{"compound": "InGaSeTe", "space_group": "P63mc", "method": "PBE+D3", "remark": "doubtful: it includes the strain energy of another functional's geometry", "heat of formation [eV/atom]": -0.4}